Calculated properties

compound	symmetry	functional	remark	E$_{form}$ [eV per atom]	measured
NbW$_2$MoSe$_8$	#25	rev-vdW-DF2	-	-0.7	-
AgCuPtSn	#216	MACE-MPA-0 (machine-learned potential)	-	-0.1	-
Co$_9$Cu	#38	r2SCAN+rVV10	doubtful: it includes the strain energy of another functional's geometry	0.0	-
Hf$_2$ZrNbO$_8$	#3	PBE	-	-3.2	-
BiAsO$_4$	#65	PBEsol	-	-1.1	BiAsO4 (phase not stated): formation enthalpy -795.21 kJ/mol (298.15 K)
Ba2RuNbO6	Pmmm	r2SCAN	doubtful: it includes the strain energy of another functional's geometry	-2.6	-
ordered PbS$_{0.5}$Se$_{0.25}$Te$_{0.25}$	#10	revTPSS	-	-0.5	-
CuInSn$_2$P$_4$	#82	SCAN	doubtful: it includes the strain energy of another functional's geometry	-0.1	-